Simulation summary

RPBE on rescaled r2SCAN geometries predicts that brittle cleavage on a (100) plane containing an interstitial boron layer in Cu (copper) (space group Fm-3m) (Γ_B = 3.92 nm⁻² (1 per 4 primitive 2D cells), cell charge q = 0, cleaved between atomic planes spaced by 1.79 Å) (remark: not checked against measurements) has a change in unrelaxed cleavage energy per B atom with respect to the pristine crystal of -0.47 eV, an ideal cleavage strength (rigid separation, estimated at the opening where the r2SCAN stress peaks) of 17.7 GPa and a relative change in peak traction compared with the pure crystal, estimated at the r2SCAN peak opening of -2.8 %.